Formula  Space group  System  Method  Remark  Result
yttrium scandium aluminum nitride (YSc<sub>3</sub>Al<sub>2</sub>N<sub>6</sub>)  C2/m, No. 12  neutral vacancy on the N sublattice (next to 3 Al, 2 Sc and 1 Y), 36-site supercell, all Δμ = 0 relative to the elemental phases  rev-vdW-DF2  doubtful: it includes the strain energy of another functional's geometry  defect formation enthalpy ΔH<sub>f</sub> 3.6 eV
Zr<sub>2</sub>NbIn intermetallic  P4/mmm, No. 123  (110) surface plane, 5.0 Å thin film  DFT (r2SCAN)  -  WF 4.1 eV